First-principles data

Ta5Nb3Co8 [Cm]; MACE-MPA-0 (machine-learned potential); shear modulus (Hill average): 60.37 GPa; Young's modulus (Hill average): 165.9 GPa; highest zone-centre vibration of the computed cell: 220.1 cm⁻¹; energy of mixing from TaCo and NbCo in the Cmcm structure: 0.593 meV/atom; Poisson's ratio (Hill average): 0.374; longitudinal speed of sound in a polycrystal: 4.998 km/s
Pb2Sn2SeTe3 [Cmmm]; r2SCAN+rVV10; theoretical band gap: 0.00 eV
Ti4VFe5 [P4/mmm]; PET-OMat-S (machine-learned potential); shear modulus (Hill average): 85.13 GPa; Young's modulus (Hill average): 221.4 GPa; elastic constant C11: 315.0 GPa; elastic constant C12: 124.4 GPa; elastic constant C13: 116.5 GPa; elastic constant C33: 317.7 GPa
μ-Nb6Ni7, (10-11) surface plane, film thickness 8.2 Å; hybrid DFT (HSE06) (remark: doubtful: it includes the strain energy of another functional's geometry); surface energy: 2.67 J/m²
FeBi2F8 [C2/m], neutral interstitial Bi, 33-atom cell, μi = μi(pure element); DFT (PBEsol); defect formation energy: 3.01 eV
Sr5Si4 [C2/m]; DFT-LDA; density of states within about 0.2 eV of the Fermi level: 0.421 states/eV per atom
Hf2Sn2S7Se [P3m1], neutral Hf monovacancy (site 1 of 2), 36-atom cell, μi = μi(pure element); r2SCAN+D3(BJ); defect formation energy: 7.90 eV
Mg5La4Y [P4/mmm], (101) surface plane, film thickness 11.4 Å; DFT (r2SCAN); work function: 2.96 eV